Crystal, Space group, System, Theory, Calculated band gap [eV], experimental value
TiV₂, Cmmm, -, HSE, 0.00, -
TaW3Nb2, Cmm2, on the lattice of TaW3Mo2, HSE, 0.00, -
CuBSSe, Cc, -, PBE0, 3.06, -
MgZrPdAg, F-43m, -, HSE, 0.00, -
In₂CuGa₃O₆, C2/m, +1.5% biaxial strain in the (001) plane, N12, 0.00, -
BaInAlGe₂, P3m1, -, MS0, 0.00, -
Ni2Ga2Al, P-3m1, -, optB86b-vdW, 0.00, -
Ru₃Ni₂Al₅, P2/m, -, HSE, 0.00, -
ZrAuAl, F-43m, -1% biaxial strain in the (001) plane, HSE, 0.78, -
Mn₂GaB₆, R-3m, -, vdW-DF-cx+SOC, 0.00, -
NaLiAu₂F₈, C2/m, "+3.6% biaxial strain in the (001) plane, other dimensions held", vdW-DF-cx, 2.36, -
Sn₂Pb₃Si₃, Cmm2, -0.5% biaxial strain in the (001) plane, r2SCAN+rVV10, 0.00, -
Cu₃Al, P6₃/mmc, -, LAK, 0.00, -
carborundum, P3m1, +1.5% uniaxial strain along [11-20], HISS, 3.00, "unstrained SiC (4H, P63mc): band gap = 3.26 eV (indirect)"
Ba3InO, Pm-3m, -, BLYP, 0.00, -
ZnHfN₂, R-3m, -, M06, 3.42, -